SnGeS2 [P4/mmm]
functional: LDA
softest optical mode frequency at q = 0 (negative if unstable): -144.4 1/cm

Mg3CdF8 [Cmmm, #65], +3% uniaxial deformation along [100]
functional: PBEsol
longest Mg bond length in the first coordination shell: 2.051 Å
mean strain normal to the load axis: -0.568 %

BaCaHf2O6 [P4/mmm, #123]
functional: PBEsol
calculated Eg: 3.5 eV

HfTiNbN3 [I4mm, #107], -1.5% biaxial strain parallel to (110)
functional: PET-OMat-S (machine-learned potential)
elastic strain energy: 8.811 meV atom⁻¹
average in-plane stress (tensile positive): -9.145 GPa

ZrTaWN3 [P3m1, #156], at p = 20 GPa
functional: LAK
DOS within ~0.2 eV of EF: 0.393 states/eV per atom

TaNb3O8 [P2/m, #10]
functional: SevenNet-0 (machine-learned potential)
remark: without LO-TO splitting
highest-frequency Γ mode without LO–TO splitting: 600 1/cm

RbGa3 [I-4m2, #119], +2.4% biaxial strain parallel to (100)
functional: SevenNet-0+D3(BJ) (machine-learned potential)
elastic strain energy: 3.918 meV atom⁻¹
average in-plane stress (tensile positive): 1.027 GPa

Heusler-type trimanganese silicide
functional: r2SCAN
magnetic moment per atom: 0.7 μB/atom